| Crystal | Case | Functional | Remark | Result |
|---|---|---|---|---|
| amorphous In-Ga oxide (In:Ga = 1:2) | O atom (of a hydroxyl; neighbours Ga at 1.89 Å (which has 5 O), In at 2.22 Å (6 O); H at 0.995 Å; 0.99 Å from the defect) at interstitial H (charge +1; as a hydroxyl; nearest metals Ga at 2.4 Å, Ga at 2.5 Å, In at 2.6 Å, In at 2.9 Å and In at 3.1 Å), 1 eV broadening, energy scale calibrated to ZnO's measured peak | r²SCAN with half a core hole | such values missed their lab check; a learned potential made the glass | O K-edge absorption threshold (taken at a cross-section of 0.25 Mb) 533.30 eV; spectral centroid E<sub>c</sub> of the oxygen K-edge absorption in the range 528 to 548 eV 540.45 eV; O K-edge absorption peak energy (single peak) 541.1 eV |
| indium gallium oxide (amorphous, 3 In per 1 Ga) | O atom (of those within 4 Å) whose 1s level changes most at an O vacancy (charge +2) | r²SCAN with half a core hole | such values missed their lab check; a learned potential made the glass; some sites aren't minima in HSE06; some sites include a lasting rearrangement of the glass | photon energy at which the O K-edge absorption cross-section rises to 0.25 Mb (mean of 35 sites, 1 eV broadening, calibrated on the experimental ZnO peak) 531.54 eV; minimum O K-edge absorption onset over 35 sites (cross-section threshold 0.25 Mb, 1 eV broadening, calibrated to the measured ZnO peak) 530.55 eV; 35-site maximum of the O K-shell photoabsorption threshold E<sub>th</sub> (0.25 Mb crossing, 1 eV smearing, calibrated to the experimental ZnO peak position) 532.52 eV; O K-edge onset std. dev. (1σ, 35 sites) 0.48 eV; O K-edge absorption onset averaged over the 7 sites bonded to 2 In and 1 Ga (0.25 Mb threshold, 1 eV broadening, calibrated to the measured ZnO peak) 531.66 eV; O K-edge absorption onset averaged over the 6 sites bonded to 2 In and 2 Ga (0.25 Mb threshold, 1 eV broadening, calibrated to the measured ZnO peak) 532.10 eV |
| indium zinc oxide (amorphous, 5 In per 1 Zn) | O atom (neighbours In at 2.07 Å (which has 5 O), In at 2.09 Å (5 O), In at 2.12 Å (5 O)), defect-free, quenched sample 7, 1 eV broadening, energy scale calibrated to ZnO's measured peak | r²SCAN with half a core hole | such values missed their lab check; a learned potential made the glass | O K-edge absorption threshold (taken at a cross-section of 0.25 Mb) 531.08 eV; spectral centroid E<sub>c</sub> of the oxygen K-edge absorption in the range 528 to 548 eV 538.12 eV; O K-edge XANES peak energy (peak 1 of 3) 535.4 eV; O K-edge NEXAFS peak energy (2nd peak out of 3) 537.4 eV; E<sub>peak</sub> (O K-edge absorption, peak 3 of 3) 540.8 eV |
| indium zinc oxide (amorphous, 2 In per 1 Zn) | O atom (neighbours Zn at 2.03 Å (which has 4 O), In at 2.17 Å (5 O), In at 2.18 Å (5 O), In at 2.31 Å (5 O)), defect-free, quenched sample 4, 1 eV broadening, energy scale calibrated to ZnO's measured peak | r²SCAN with a full core hole | such values missed their lab check; a learned potential made the glass | O K-edge absorption threshold (taken at a cross-section of 0.25 Mb) 531.76 eV; spectral centroid E<sub>c</sub> of the oxygen K-edge absorption in the range 528 to 548 eV 537.98 eV; O K-edge XANES peak energy (peak 1 of 2) 533.9 eV; O K-edge NEXAFS peak energy (2nd peak out of 2) 536.6 eV |
| indium zinc oxide (amorphous, 1 In per 3 Zn) | O atom (neighbours Zn at 1.91 Å (which has 4 O), Zn at 1.92 Å (4 O), In at 2.09 Å (6 O)), defect-free, quenched sample 6, 1 eV broadening, energy scale calibrated to ZnO's measured peak | LAK with a full core hole on r²SCAN geometries | such values missed their lab check; a learned potential made the glass | O K-edge absorption threshold (taken at a cross-section of 0.25 Mb) 531.60 eV; spectral centroid E<sub>c</sub> of the oxygen K-edge absorption in the range 528 to 548 eV 538.22 eV; O K-edge XANES peak energy (peak 1 of 2) 533.7 eV; O K-edge NEXAFS peak energy (2nd peak out of 2) 536.1 eV |
| gallium zinc oxide (amorphous, 2 Ga per 1 Zn) | O atom (neighbours Ga at 1.86 Å (which has 4 O), Zn at 2.03 Å (4 O), Zn at 2.05 Å (4 O), Zn at 2.11 Å (5 O)), defect-free, quenched sample 5, 1 eV broadening, energy scale calibrated to ZnO's measured peak | LAK with a full core hole on r²SCAN geometries | such values missed their lab check; a learned potential made the glass | O K-edge absorption threshold (taken at a cross-section of 0.25 Mb) 532.31 eV; spectral centroid E<sub>c</sub> of the oxygen K-edge absorption in the range 528 to 548 eV 538.64 eV; O K-edge XANES peak energy (peak 1 of 2) 534.9 eV; O K-edge NEXAFS peak energy (2nd peak out of 2) 537.9 eV |
| indium zinc oxide (amorphous, 1 In per 5 Zn) | O atom (neighbours Zn at 1.92 Å (which has 4 O), Zn at 1.93 Å (4 O), Zn at 1.98 Å (4 O), Zn at 2.11 Å (5 O)), defect-free, quenched sample 6, 1 eV broadening, energy scale calibrated to ZnO's measured peak | r²SCAN with half a core hole | such values missed their lab check; a learned potential made the glass | O K-edge absorption threshold (taken at a cross-section of 0.25 Mb) 531.59 eV; spectral centroid E<sub>c</sub> of the oxygen K-edge absorption in the range 528 to 548 eV 538.81 eV; O K-edge XANES peak energy (peak 1 of 4) 535.1 eV; O K-edge NEXAFS peak energy (2nd peak out of 4) 537.2 eV; E<sub>peak</sub> (O K-edge absorption, peak 3 of 4) 540.0 eV; position of the 4th of 4 absorption peaks at the O K edge 545.7 eV |
| amorphous In-Ga oxide (In:Ga = 1:1) | O atom (neighbours In at 2.09 Å (which has 5 O), In at 2.10 Å (6 O), In at 2.16 Å (5 O)), defect-free, quenched sample 5, 1 eV broadening, energy scale calibrated to ZnO's measured peak | r²SCAN with a full core hole | such values missed their lab check; a learned potential made the glass | O K-edge absorption threshold (taken at a cross-section of 0.25 Mb) 531.11 eV; spectral centroid E<sub>c</sub> of the oxygen K-edge absorption in the range 528 to 548 eV 538.39 eV; O K-edge XANES peak energy (peak 1 of 4) 532.3 eV; O K-edge NEXAFS peak energy (2nd peak out of 4) 536.2 eV; E<sub>peak</sub> (O K-edge absorption, peak 3 of 4) 538.8 eV; position of the 4th of 4 absorption peaks at the O K edge 546.0 eV |
| amorphous 1:4:1 indium-gallium-zinc oxide | O atom (neighbours Ga at 1.88 Å (which has 4 O), Zn at 2.03 Å (4 O), Zn at 2.03 Å (4 O), In at 2.14 Å (6 O)), defect-free, quenched sample 1, 1 eV broadening, energy scale calibrated to ZnO's measured peak | r²SCAN with a full core hole | such values missed their lab check; a learned potential made the glass | O K-edge absorption threshold (taken at a cross-section of 0.25 Mb) 532.57 eV; spectral centroid E<sub>c</sub> of the oxygen K-edge absorption in the range 528 to 548 eV 538.90 eV; O K-edge XANES peak energy (peak 1 of 2) 534.1 eV; O K-edge NEXAFS peak energy (2nd peak out of 2) 536.8 eV |
| amorphous In-Ga oxide (In:Ga = 2:1) | O atom (neighbours In at 2.11 Å (which has 5 O), In at 2.12 Å (6 O), In at 2.29 Å (5 O), In at 2.57 Å (6 O); 2.57 Å from the defect) at an O vacancy (charge 0; the missing O was bonded to 3 In; nearest metals In at 1.6 Å, In at 1.9 Å, In at 2.3 Å, In at 3.3 Å and In at 3.5 Å), 1 eV broadening, energy scale calibrated to ZnO's measured peak | LAK with a full core hole on r²SCAN geometries | such values missed their lab check; a learned potential made the glass | O K-edge absorption threshold (taken at a cross-section of 0.25 Mb) 531.02 eV; spectral centroid E<sub>c</sub> of the oxygen K-edge absorption in the range 528 to 548 eV 537.65 eV; O K-edge XANES peak energy (peak 1 of 4) 532.5 eV; O K-edge NEXAFS peak energy (2nd peak out of 4) 534.2 eV; E<sub>peak</sub> (O K-edge absorption, peak 3 of 4) 536.5 eV; position of the 4th of 4 absorption peaks at the O K edge 540.2 eV |
| amorphous 2:1:3 indium-gallium-zinc oxide | O atom (neighbours Zn at 2.06 Å (which has 6 O), In at 2.10 Å (5 O), Zn at 2.11 Å (5 O), In at 2.37 Å (6 O)), defect-free, quenched sample 2, 1 eV broadening, energy scale calibrated to ZnO's measured peak | LAK with a full core hole on r²SCAN geometries | such values missed their lab check; a learned potential made the glass | O K-edge absorption threshold (taken at a cross-section of 0.25 Mb) 531.03 eV; spectral centroid E<sub>c</sub> of the oxygen K-edge absorption in the range 528 to 548 eV 538.14 eV; O K-edge XANES peak energy (peak 1 of 2) 534.0 eV; O K-edge NEXAFS peak energy (2nd peak out of 2) 540.1 eV |
| amorphous In-Ga-Zn oxide (In:Ga:Zn = 2:2:1) | random O atom, defect-free | LAK with a full core hole on r²SCAN geometries | such values missed their lab check; a learned potential made the glass | photon energy at which the O K-edge absorption cross-section rises to 0.25 Mb (mean of 64 sites, 1 eV broadening, calibrated on the experimental ZnO peak) 531.94 eV; minimum O K-edge absorption onset over 64 sites (cross-section threshold 0.25 Mb, 1 eV broadening, calibrated to the measured ZnO peak) 530.79 eV; 64-site maximum of the O K-shell photoabsorption threshold E<sub>th</sub> (0.25 Mb crossing, 1 eV smearing, calibrated to the experimental ZnO peak position) 533.32 eV; O K-edge onset std. dev. (1σ, 64 sites) 0.45 eV; O K-edge absorption onset averaged over the 11 sites bonded to 2 In and 1 Ga (0.25 Mb threshold, 1 eV broadening, calibrated to the measured ZnO peak) 531.68 eV; mean O K-edge absorption onset over the 5 sites bonded to 2 In, 1 Ga and 1 Zn (cross-section threshold 0.25 Mb, 1 eV broadening, calibrated to the measured ZnO peak) 532.22 eV |
| gallium zinc oxide (amorphous, 1 Ga per 5 Zn) | mean spectrum of 8 random O atoms, defect-free, quenched sample 4, 1 eV broadening, energy scale calibrated to ZnO's measured peak | LAK with a full core hole on r²SCAN geometries | such values missed their lab check; a learned potential made the glass | O K-edge absorption threshold (taken at a cross-section of 0.25 Mb) 532.03 eV; spectral centroid E<sub>c</sub> of the oxygen K-edge absorption in the range 528 to 548 eV 538.42 eV; O K-edge absorption peak energy (single peak) 534.6 eV |
| amorphous In-Ga-Zn oxide (In:Ga:Zn = 1:1:4) | O atom (neighbours Ga at 1.86 Å (which has 4 O), Zn at 2.07 Å (5 O), Zn at 2.09 Å (4 O), In at 2.25 Å (5 O)), defect-free, quenched sample 5, 1 eV broadening, energy scale calibrated to ZnO's measured peak | r²SCAN with half a core hole | such values missed their lab check; a learned potential made the glass | O K-edge absorption threshold (taken at a cross-section of 0.25 Mb) 531.91 eV; spectral centroid E<sub>c</sub> of the oxygen K-edge absorption in the range 528 to 548 eV 538.92 eV; O K-edge XANES peak energy (peak 1 of 4) 535.2 eV; O K-edge NEXAFS peak energy (2nd peak out of 4) 537.3 eV; E<sub>peak</sub> (O K-edge absorption, peak 3 of 4) 542.0 eV; position of the 4th of 4 absorption peaks at the O K edge 546.8 eV |
| amorphous-phase In<sub>2</sub>O<sub>3</sub> | O atom (neighbours In at 2.03 Å (which has 5 O), In at 2.06 Å (6 O), In at 2.12 Å (6 O)), defect-free, quenched sample 6, 1 eV broadening, energy scale calibrated to ZnO's measured peak | r²SCAN with a full core hole | such values missed their lab check; a learned potential made the glass | O K-edge absorption threshold (taken at a cross-section of 0.25 Mb) 531.08 eV; spectral centroid E<sub>c</sub> of the oxygen K-edge absorption in the range 528 to 548 eV 538.41 eV; O K-edge XANES peak energy (peak 1 of 5) 533.1 eV; O K-edge NEXAFS peak energy (2nd peak out of 5) 535.1 eV; E<sub>peak</sub> (O K-edge absorption, peak 3 of 5) 537.1 eV; position of the 4th of 5 absorption peaks at the O K edge 539.2 eV |
| amorphous In-Zn oxide (In:Zn = 1:2) | O atom (neighbours Zn at 1.92 Å (which has 4 O), Zn at 1.98 Å (5 O), In at 2.07 Å (6 O)), defect-free, quenched sample 3, 1 eV broadening, energy scale calibrated to ZnO's measured peak | r²SCAN with half a core hole | such values missed their lab check; a learned potential made the glass | O K-edge absorption threshold (taken at a cross-section of 0.25 Mb) 531.48 eV; spectral centroid E<sub>c</sub> of the oxygen K-edge absorption in the range 528 to 548 eV 538.55 eV; O K-edge XANES peak energy (peak 1 of 3) 533.6 eV; O K-edge NEXAFS peak energy (2nd peak out of 3) 538.6 eV; E<sub>peak</sub> (O K-edge absorption, peak 3 of 3) 544.0 eV |
| gallium zinc oxide (amorphous, 1 Ga per 1 Zn) | O atom (neighbours Ga at 1.88 Å (which has 4 O), Zn at 2.01 Å (4 O), Zn at 2.04 Å (4 O), Zn at 2.07 Å (4 O); 3.14 Å from the defect) at an O vacancy (charge +2; the missing O was bonded to 2 Ga and 1 Zn; nearest metals Ga at 3.0 Å, Zn at 3.0 Å, Ga at 3.0 Å, Ga at 3.0 Å and Ga at 3.7 Å), 1 eV broadening, energy scale calibrated to ZnO's measured peak | r²SCAN with a full core hole | such values missed their lab check; a learned potential made the glass; includes a lasting rearrangement of the glass | O K-edge absorption threshold (taken at a cross-section of 0.25 Mb) 532.56 eV; spectral centroid E<sub>c</sub> of the oxygen K-edge absorption in the range 528 to 548 eV 538.49 eV; O K-edge XANES peak energy (peak 1 of 3) 535.3 eV; O K-edge NEXAFS peak energy (2nd peak out of 3) 541.2 eV; E<sub>peak</sub> (O K-edge absorption, peak 3 of 3) 544.4 eV |
| amorphous In-Ga-Zn oxide (In:Ga:Zn = 1:2:1) | O atom (of those within 4 Å) whose 1s level changes most at an O vacancy (charge 0) | r²SCAN with half a core hole | such values missed their lab check; a learned potential made the glass; some sites include a lasting rearrangement of the glass | O K-edge absorption onset averaged over the 4 sites bonded to 1 In and 2 Ga (0.25 Mb threshold, 1 eV broadening, calibrated to the measured ZnO peak) 532.10 eV; mean O K-edge absorption onset over the 9 sites bonded to 1 In, 1 Ga and 1 Zn (cross-section threshold 0.25 Mb, 1 eV broadening, calibrated to the measured ZnO peak) 531.71 eV; mean O K-edge absorption onset over the 3 sites bonded to 1 In, 1 Ga and 2 Zn (cross-section threshold 0.25 Mb, 1 eV broadening, calibrated to the measured ZnO peak) 531.74 eV; site-averaged O K-edge XANES centroid (32 sites, range 528–548 eV, broadening 1 eV, aligned to the experimental ZnO peak) 538.90 eV; spectral centre of mass of the O K-edge absorption (528 to 548 eV, 1 eV smearing, calibrated using the measured peak of ZnO, minimum among 32 sites) 538.29 eV; center of gravity of the O K-edge absorption spectrum between 528 and 548 eV (broadened by 1 eV, calibrated against the measured peak of ZnO, highest of 32 sites) 539.68 eV |
| gallium zinc oxide (amorphous, 5 Ga per 1 Zn) | O atom (neighbours Ga at 1.84 Å (which has 4 O), Ga at 1.87 Å (4 O), Ga at 1.93 Å (5 O)), defect-free, quenched sample 2, 1 eV broadening, energy scale calibrated to ZnO's measured peak | r²SCAN with a full core hole | such values missed their lab check; a learned potential made the glass | O K-edge absorption threshold (taken at a cross-section of 0.25 Mb) 532.80 eV; spectral centroid E<sub>c</sub> of the oxygen K-edge absorption in the range 528 to 548 eV 539.12 eV; O K-edge XANES peak energy (peak 1 of 3) 535.5 eV; O K-edge NEXAFS peak energy (2nd peak out of 3) 540.8 eV; E<sub>peak</sub> (O K-edge absorption, peak 3 of 3) 544.4 eV |
| amorphous 3:1:1 indium-gallium-zinc oxide | O atom (neighbours Ga at 1.84 Å (which has 4 O), Zn at 2.04 Å (5 O), Zn at 2.17 Å (4 O), In at 2.22 Å (4 O); 2.71 Å from the defect) at an O vacancy (charge 0; the missing O was bonded to 2 In and 2 Zn; nearest metals In at 1.6 Å, In at 1.8 Å, Zn at 2.3 Å, Zn at 2.5 Å and Zn at 3.2 Å), 1 eV broadening, energy scale calibrated to ZnO's measured peak | r²SCAN with half a core hole | such values missed their lab check; a learned potential made the glass; includes a lasting rearrangement of the glass | O K-edge absorption threshold (taken at a cross-section of 0.25 Mb) 531.48 eV; spectral centroid E<sub>c</sub> of the oxygen K-edge absorption in the range 528 to 548 eV 538.77 eV; O K-edge XANES peak energy (peak 1 of 3) 534.8 eV; O K-edge NEXAFS peak energy (2nd peak out of 3) 539.5 eV; E<sub>peak</sub> (O K-edge absorption, peak 3 of 3) 542.4 eV |
| low-density a-InGaZnO<sub>4</sub> (ρ = 4.75 g/cm³) | O atom (neighbours Zn at 2.08 Å (which has 4 O), In at 2.08 Å (5 O), In at 2.12 Å (4 O), Ga at 2.12 Å (5 O)), defect-free, quenched sample 6, 1 eV broadening, energy scale calibrated to ZnO's measured peak | r²SCAN with a full core hole | such values missed their lab check; a learned potential made the glass | O K-edge absorption threshold (taken at a cross-section of 0.25 Mb) 531.45 eV; spectral centroid E<sub>c</sub> of the oxygen K-edge absorption in the range 528 to 548 eV 538.46 eV; O K-edge XANES peak energy (peak 1 of 4) 535.5 eV; O K-edge NEXAFS peak energy (2nd peak out of 4) 538.0 eV; E<sub>peak</sub> (O K-edge absorption, peak 3 of 4) 543.1 eV; position of the 4th of 4 absorption peaks at the O K edge 546.4 eV |
| indium gallium oxide (amorphous, 1 In per 5 Ga) | O atom (neighbours Ga at 1.89 Å (which has 4 O), Ga at 1.92 Å (4 O), Ga at 1.94 Å (4 O)), defect-free, quenched sample 4, 1 eV broadening, energy scale calibrated to ZnO's measured peak | r²SCAN with a full core hole | such values missed their lab check; a learned potential made the glass | O K-edge absorption threshold (taken at a cross-section of 0.25 Mb) 533.24 eV; spectral centroid E<sub>c</sub> of the oxygen K-edge absorption in the range 528 to 548 eV 538.74 eV; O K-edge XANES peak energy (peak 1 of 3) 534.6 eV; O K-edge NEXAFS peak energy (2nd peak out of 3) 538.8 eV; E<sub>peak</sub> (O K-edge absorption, peak 3 of 3) 546.9 eV |
| amorphous 1:3:6 indium-gallium-zinc oxide | O atom (of a hydroxyl; neighbours Zn at 1.96 Å (which has 4 O), In at 2.03 Å (4 O); H at 0.993 Å; 0.99 Å from the defect) at interstitial H (charge +1; as a hydroxyl; nearest metals Zn at 2.5 Å, Ga at 2.7 Å, In at 2.8 Å, Zn at 3.0 Å and Zn at 3.1 Å), 1 eV broadening, energy scale calibrated to ZnO's measured peak | r²SCAN with a full core hole | such values missed their lab check; a learned potential made the glass | O K-edge absorption threshold (taken at a cross-section of 0.25 Mb) 533.03 eV; spectral centroid E<sub>c</sub> of the oxygen K-edge absorption in the range 528 to 548 eV 539.74 eV; O K-edge XANES peak energy (peak 1 of 2) 538.8 eV; O K-edge NEXAFS peak energy (2nd peak out of 2) 544.6 eV |
| amorphous 10:1:1 indium-gallium-zinc oxide | O atom (neighbours In at 2.00 Å (which has 5 O), In at 2.09 Å (5 O), In at 2.12 Å (6 O)), defect-free, quenched sample 7, 1 eV broadening, energy scale calibrated to ZnO's measured peak | r²SCAN with a full core hole | such values missed their lab check; a learned potential made the glass | O K-edge absorption threshold (taken at a cross-section of 0.25 Mb) 531.29 eV; spectral centroid E<sub>c</sub> of the oxygen K-edge absorption in the range 528 to 548 eV 538.56 eV; O K-edge XANES peak energy (peak 1 of 4) 533.0 eV; O K-edge NEXAFS peak energy (2nd peak out of 4) 536.6 eV; E<sub>peak</sub> (O K-edge absorption, peak 3 of 4) 542.2 eV; position of the 4th of 4 absorption peaks at the O K edge 544.3 eV |